Crystal & System & Theory & Remark & Result \\
\hline
amorphous SiO$_2$ with 4.1 OH/nm² & iodoethane adsorbed, 1.45 nm² supercell & transition-state theory on r2SCAN+rVV10 & not checked against measurements; one patch of a glass that a learned potential made; the slab has a lower form & Arrhenius desorption activation energy of the intact molecule at 250 °C 0.64 eV; log10 of the frequency factor for molecular desorption in s⁻¹ at 250 °C 16.2; lg(k$_{des}$/s⁻¹), molecular desorption, T = 150 °C 8.6; lg(k$_{des}$/s⁻¹), molecular desorption, T = 250 °C 10.1; lg(k$_{des}$/s⁻¹), molecular desorption, T = 350 °C 11.1; lg(k$_{des}$/s⁻¹), molecular desorption, T = 450 °C 11.7 \\
oxygen interstitial (O_i) in a-In-Ga-Zn-O with In:Ga:Zn = 1:2:1 & at a site where it rests at charge 0 as a peroxide ion, with O bonded to Zn at 2.00 Å, Zn at 2.03 Å, Zn at 2.14 Å, and O bonded to Ga at 2.03 Å, Fermi level at the conduction band minimum, against ½O2 & DD-PBE0 & a learned potential made the glass; not checked against measurements, and a related check on crystals missed; one site in one model & formation energy in charge state 0 0.88 eV; formation energy in charge state -2 -2.14 eV \\